PBE0 run on SbF3 in No. 41 finished: calculated least direct gap = 7.34 eV, density = 4.16 g/cm³ [experiment: SbF3 (orthorhombic, Ama2): density 4.379 g/cm³ (294 K)]
r2SCAN+rVV10 run on TiTaO4I in Pm, no spin finished: energy of formation = -2.66 eV per atom
DFT (r2SCAN) run on Ba6AgInN2 in No. 187 finished: volume = 35.4 Å³ per atom
G0W0@r2SCAN run on Na2As2SeS3 in No. 1, start: r²SCAN finished: least direct gap by G0W0 from r2SCAN = 2.72 eV, excess of the least direct gap over the band gap by G0W0 from r2SCAN = 0.04 eV
vdW-DF-cx run on KBi in Imma finished: volume = 34.1 Å³ per atom
DFT (r2SCAN) run on NbAlB2 in No. 187 finished: density = 5.35 g/cm³, cohesive energy = 6.01 eV/atom, states at Fermi level = 0.14 per eV per atom
r2SCAN+rVV10, from the elastic constants run on Cs4CdP2 in No. 166 finished: longitudinal sound speed of a polycrystal = 2.44 km/s, shear sound speed of a polycrystal = 1.24 km/s, Debye temperature from the elastic constants = 115 K
DFT (r2SCAN) run on LuAlCO in No. 186 finished: net moment = 0.00 μB per atom
DFT (r2SCAN) run on Na2AlBS4 in No. 121 finished: density = 2.20 g/cm³, cohesive energy = 3.95 eV/atom
strained cells' stresses (r2SCAN) run on wurtzite-stannite Cu2ZnSiS4, temperature: 300, bands: hse06, carriers: holes, doping: 19 finished: longitudinal modulus, as AMSET was given it = 138 GPa
hybrid DFT (HSE06) run on PbBi2Si2O8 in No. 166 finished: calculated band gap = 2.89 eV
r2SCAN+D4 run on Bi2S2BrCl in No. 156 finished: net moment = 0.00 μB per atom
DFT (r2SCAN) run on Hf3HgB4 in No. 166 finished: net moment = 0.00 μB per atom
r2SCAN+rVV10 run on Li2Si6O13 in No. 2 finished: net moment = 0.00 μB per atom
DFT (r2SCAN) run on Hg2Pt3O8 in No. 166 finished: energy of formation = -0.57 eV per atom
DFT (r2SCAN) run on Ag3HgVO4 in No. 1 finished: energy of formation = -1.18 eV per atom
DFT (r2SCAN) run on MgRhSb in No. 216 finished: energy of formation = -0.57 eV per atom
DFT (r2SCAN) run on Sm3(BO3)S3 in No. 2 finished: lattice thermal conductivity in its best direction at 300 K by the Boltzmann equation in r2SCAN = 3.76 W/(m K), free path beyond which half of the heat is carried at 300 K by the Boltzmann equation in r2SCAN = 45.0 nm, mean lattice thermal conductivity with one isotope of each element at 300 K by the Boltzmann equation in r2SCAN = 3.26 W/(m K), share of the heat-carrying phonons' scattering that is by four-phonon collisions at 300 K by the Boltzmann equation in r2SCAN = 8 %
DFT (r2SCAN) run on Mo5N6 in P63/mcm finished: width of the hyperbolic range of photon energy = 0.00 eV, chroma C* = 3, lightness L* = 74, redness a* = 3, yellowness b* = 0.00, share of sunlight that a flat surface absorbs = 52 %
DFT (r2SCAN) run on HfZr in No. 51 finished: density = 9.77 g/cm³, energy above competing phases = 32 meV/atom, cohesive energy = 6.02 eV/atom, states at Fermi level = 0.66 per eV per atom
DFT (r2SCAN) run on B2 YAl finished: share of sunlight that a flat surface absorbs = 42 %, plasmonic quality −ε1/ε2 at 633 nm = 0.05, reflectance at 633 nm = 62 %, transmittance of daylight through a film 10 nm thick = 15 %, contrast of the reflectance between polarisations at 633 nm = 0 points, mean ε2 of the transitions between bands from 800 to 2500 nm = 19.0
r2SCAN+rVV10 run on RbMgBi in No. 129 finished: lattice thermal conductivity in its worst direction at 300 K by the Boltzmann equation in r2SCAN = 1.40 W/(m K), share of the lattice thermal conductivity that is tunnelling between modes at 300 K by the Boltzmann equation in r2SCAN = 2 %, mean width of the phonons, as a share of their frequency, at 300 K by the Boltzmann equation in r2SCAN = 1.1 %, ratio of the best direction's lattice thermal conductivity to the worst's at 300 K by the Boltzmann equation in r2SCAN = 3.02, mean lattice thermal conductivity with one isotope of each element at 300 K by the Boltzmann equation in r2SCAN = 3.36 W/(m K), share of the heat-carrying phonons' scattering that is by four-phonon collisions at 300 K by the Boltzmann equation in r2SCAN = 18 %
Boltzmann equation in PET-MAD, on a structure that the potential relaxed and DFT didn't run on Ba2SrGeO in Pnma, temperature: 300 finished: mean lattice thermal conductivity at 300 K by the Boltzmann equation in a learned potential = 1.29 W/(m K), lattice thermal conductivity in its best direction at 300 K by the Boltzmann equation in a learned potential = 1.45 W/(m K), lattice thermal conductivity in its worst direction at 300 K by the Boltzmann equation in a learned potential = 1.15 W/(m K), ratio of the best direction's lattice thermal conductivity to the worst's at 300 K by the Boltzmann equation in a learned potential = 1.26, mean lattice thermal conductivity with one isotope of each element at 300 K by the Boltzmann equation in a learned potential = 1.30 W/(m K), mean width of the phonons, as a share of their frequency, at 300 K by the Boltzmann equation in a learned potential = 4.9 %
DD-r2SCANH with spin-orbit coupling run on fergusonite YNbO4 in C2/c finished: excess of the least direct gap over the band gap by DD-r2SCANH = 0.16 eV